Calculated properties

An O atom (bonded to 3 Ga; 2.52 Å from the defect) at an O vacancy holding one H (charge +1; as H on metal; the missing O was bonded to 2 Ga and 1 Zn; nearest metals Ga at 1.8 Å, Ga at 2.0 Å, Zn at 2.7 Å, Zn at 2.9 Å and Zn at 3.2 Å) in non-crystalline InGaZnO<sub>4</sub> formed by cooling at 3 kelvin per picosecond was studied in r²SCAN (remark: such values missed their lab check; a learned potential made the glass), where its quadrupole coupling C_Q of ¹⁷O equals 4.94 MHz and its field-gradient asymmetry η equals 0.47.